DFT results

With PBEsol on HSE06 geometries, we obtain for hydrogen at an interstitial site (H_i) in germanium (Ge) (at the measured lattice, charge 0, spin 1/2, about D3d symmetry, nucleus: Ge with 4 Ge at 2.45 Å, 6.95 Å from the atom with the most spin, mean of 6 alike) (remark: this charge is never the stable one; probably depends on the cell's size; the isotropic part lacks core polarization) an a_iso(⁷³Ge) of -6.39 MHz and a uniaxial part (A∥ − A_iso)/2 of the Ge-73 hyperfine tensor of -0.03 MHz.